Computed values

* C15H14Cl2CuN6O2 in P-1, No. 2: r2SCAN+rVV10 net magnetization 0.0 μB/atom
* C4H2BrIN2 in Pnma, No. 62: r2SCAN+rVV10 C 2p orbital occupancy per atom 2.5, occupied C 2p band centre relative to the VBM -5.57 eV, H 1s orbital occupancy per atom 0.7, occupied H 1s band centre relative to the VBM -6.58 eV, N 2p orbital occupancy per atom 3.6, occupied N 2p band centre relative to the VBM -4.08 eV
* Ag5Ga3 in Immm, No. 71: r2SCAN spectral width of the hyperbolic regime 0.00 eV, average imaginary part of the interband relative permittivity (800–2500 nm) 53
* Sr2HfCl8 in C2/m: r2SCAN+rVV10 shifted to the HSE06 gap direct-transition absorption onset at α = 1 × 10⁴ cm⁻¹ 5.30 eV, calculated offset of the absorption onset above the band gap 0.19 eV, direct-transition absorption onset at α = 10 × 10⁴ cm⁻¹ 5.44 eV, α_dir(589 nm) 0.00 per μm, ideal solar cell efficiency for a 0.5 μm thick absorber with direct absorption only 0.0 %
* Ba2MgO2Cl2 in I4/mmm, No. 139: r2SCAN ab-plane hole mass 1.6 m_0
* La5Mg4Al in P4/mmm, No. 123: r2SCAN net magnetization 0.0 μB/atom
* LaMnPN in P4/nmm, No. 129: r2SCAN formation enthalpy -1.2 eV atom⁻¹
* Hf2Zr2Pd in C2/m, No. 12: r2SCAN formation enthalpy -0.2 eV atom⁻¹